First-principles data

When a free-standing La₂O₃ (10-11) thin film of 6 cation layers (hexagonal, P-3m1) (3.9 × 3.9 × 6.1 Å cell setting, 2×1 lateral supercell, uptake of 5 H₂O per 55 Å² of each surface) is calculated with r2SCAN+rVV10 (remark: not checked against measurements), the film energy relative to the bulk hexagonal (P-3m1) phase and free H₂O molecules at 0 K is -256.7 meV per cation.